First-principles data

the AsLa2Se(110) surface in P4/mmm, no. 123 (15.2 Å thick) was studied in DFT-r2SCAN (remark: doubtful), where its average DOS within approximately ±0.2 eV of the Fermi level equals 0.418 states/eV per atom.